{"compound": "Ca2Ni12As7", "space_group": "P-6", "method": "PBE", "formation energy from the elements [eV/atom]": -0.47}